Task: estimate the HISS result for a (110) film of Fe3PtNi2 (about 7 Å thick (on the ordered crystal's own axes), with Mn for the outermost Fe).
Answer: net magnetic moment 2.19 μB per atom

Task: estimate the r²SCAN result for a neutral Na vacancy defect (site 2 of 2) in sodium manganese orthosilicate (Na2MnSiO4) (Pc) (32-atom cell, from the pure elements).
Answer: formation energy 3.02 eV

Task: estimate the optPBE-vdW result for a (001) slab of thallous triiodide (TlI3) (Pnma) (19.1 Å film).
Answer: ionization potential 6.33 eV

Q: What does HSE give for Nb3W2 (C2/m) (remark: doubtful: it includes the strain energy of another functional's geometry)?
A: The formation energy is -0.04 eV per atom.

Task: estimate the rev-vdW-DF2 result for a sheet of Hf2TiS4Se2 (C2/m) (1 layer).
Answer: electron affinity 5.64 eV

Task: estimate the r²SCAN result for In3Cu2Co2Sb3 (P3m1).
Answer: density of states within about 0.4 eV of the Fermi level 0.435 states/eV per atom

Task: estimate the PBEsol+DMFT result for a (100) slab of Y2Co2Ga (Cmmm) (3.7 Å film).
Answer: largest lasting moment of a d shell in the paramagnet 0.314 μB, largest instantaneous moment of a d shell 1.442 μB and mass enhancement of the quasiparticles 1.365

Q: What does GGA-PBEsol give for a H atom occupying an O lattice site in rock-salt calcia (Fm-3m) (1 in 27)?
A: The substitution energy is 6.03 eV.

Task: estimate the HSE result for a (11-20) slab of NiAuSnBi (P3m1) (4.2 Å film).
Answer: density of states within about 0.2 eV of the Fermi level 0.445 states/eV per atom

Task: estimate the LDA result for a sheet of TaMoS3Se (Cm) (3 layers) (remark: doubtful).
Answer: work function 5.90 eV

Task: estimate the optB86b-vdW result for Sn substituting for Mn (5-fold site) in Mn4N3 (I4/mmm) (1 in 20) (remark: doubtful: it includes the strain energy of another functional's geometry).
Answer: substitution energy 2.77 eV

Q: What does r2SCAN+rVV10 give for CuGaSn (R-3m)?
A: The density of states within about 0.2 eV of the Fermi level is 0.337 states/eV per atom.